DFT-r2SCAN gives Pa2PN5 in C2/c a mean Bader basin volume V_Bader of Pa of 16.5 Å^3, a mean Bader basin volume V_Bader of P of 3.5 Å^3 and a mean Bader basin volume V_Bader of N of 14.5 Å^3.
DFT-r2SCAN gives LuSc(BO3)2 in R-3, no. 148 a mean Bader basin volume V_Bader of Lu of 11.8 Å^3, a mean Bader basin volume V_Bader of Sc of 8.4 Å^3, a mean Bader basin volume V_Bader of B of 1.5 Å^3 and a mean Bader basin volume V_Bader of O of 13.8 Å^3.
DFT-r2SCAN predicts that Cu4Au3Al4 in I4/mmm has a mean Bader basin volume V_Bader of Cu of 14.4 Å^3, a mean Bader basin volume V_Bader of Au of 23.4 Å^3 and a mean Bader basin volume V_Bader of Al of 6.9 Å^3.
DFT-r2SCAN predicts that TiTaFe4 in F-43m has a mean Bader basin volume V_Bader of Ti of 10.2 Å^3, a mean Bader basin volume V_Bader of Ta of 16.1 Å^3 and a mean Bader basin volume V_Bader of Fe of 13.3 Å^3.
r²SCAN+rVV10 gives Sr4SbAsI2 in P2/m, no. 10 a mean Bader basin volume V_Bader of Sr of 21.5 Å^3, a mean Bader basin volume V_Bader of Sb of 55.5 Å^3, a mean Bader basin volume V_Bader of As of 48.5 Å^3 and a mean Bader basin volume V_Bader of I of 54.5 Å^3.
DFT-r2SCAN gives YPd2 in P6/mmm, no. 191 a mean Bader basin volume V_Bader of Y of 15.3 Å^3 and a mean Bader basin volume V_Bader of Pd of 22.5 Å^3.
DFT-r2SCAN gives LaMgPd2Zn2 in P-3m1, no. 164 a mean Bader basin volume V_Bader of La of 23.3 Å^3, a mean Bader basin volume V_Bader of Mg of 6.1 Å^3, a mean Bader basin volume V_Bader of Pd of 25.8 Å^3 and a mean Bader basin volume V_Bader of Zn of 17.7 Å^3.
DFT-r2SCAN gives Ti5VRh6 in Immm, no. 71 a mean Bader basin volume V_Bader of Ti of 9.4 Å^3, a mean Bader basin volume V_Bader of V of 11.3 Å^3 and a mean Bader basin volume V_Bader of Rh of 19.5 Å^3.
DFT-r2SCAN predicts that NaLaCu2P2 in P-3m1, no. 164 has a mean Bader basin volume V_Bader of Na of 9.0 Å^3, a mean Bader basin volume V_Bader of La of 20.4 Å^3, a mean Bader basin volume V_Bader of Cu of 16.6 Å^3 and a mean Bader basin volume V_Bader of P of 25.9 Å^3.
DFT-r2SCAN gives La2MgPd4Si3 in P-4m2, no. 115 a mean Bader basin volume V_Bader of La of 21.4 Å^3, a mean Bader basin volume V_Bader of Mg of 6.1 Å^3, a mean Bader basin volume V_Bader of Pd of 22.2 Å^3 and a mean Bader basin volume V_Bader of Si of 17.1 Å^3.
r²SCAN+rVV10 predicts that Tl2BiInCl6 in R3, no. 146 has a mean Bader basin volume V_Bader of Tl of 33.1 Å^3, a mean Bader basin volume V_Bader of Bi of 21.1 Å^3, a mean Bader basin volume V_Bader of In of 28.4 Å^3 and a mean Bader basin volume V_Bader of Cl of 31.6 Å^3.
DFT-r2SCAN predicts that VFe2Pd6 in C2/m, no. 12 has a mean Bader basin volume V_Bader of V of 10.3 Å^3, a mean Bader basin volume V_Bader of Fe of 11.2 Å^3 and a mean Bader basin volume V_Bader of Pd of 16.0 Å^3.
DFT-r2SCAN predicts that Fe4Ni2GeSi in P-4m2, no. 115 has a mean Bader basin volume V_Bader of Fe of 10.7 Å^3, a mean Bader basin volume V_Bader of Ni of 11.3 Å^3, a mean Bader basin volume V_Bader of Ge of 13.7 Å^3 and a mean Bader basin volume V_Bader of Si of 12.4 Å^3.
DFT-r2SCAN predicts that TaCrB4 in P6/mmm, no. 191 has a mean Bader basin volume V_Bader of Ta of 11.2 Å^3, a mean Bader basin volume V_Bader of Cr of 8.5 Å^3 and a mean Bader basin volume V_Bader of B of 7.9 Å^3.
DFT-r2SCAN gives Mg3AgAu2 in P-3m1 a mean Bader basin volume V_Bader of Mg of 5.8 Å^3, a mean Bader basin volume V_Bader of Ag of 25.5 Å^3 and a mean Bader basin volume V_Bader of Au of 31.4 Å^3.
DFT-r2SCAN gives Ca2Rh4InGe3 in P-4m2 a mean Bader basin volume V_Bader of Ca of 13.5 Å^3, a mean Bader basin volume V_Bader of Rh of 21.7 Å^3, a mean Bader basin volume V_Bader of In of 18.4 Å^3 and a mean Bader basin volume V_Bader of Ge of 17.7 Å^3.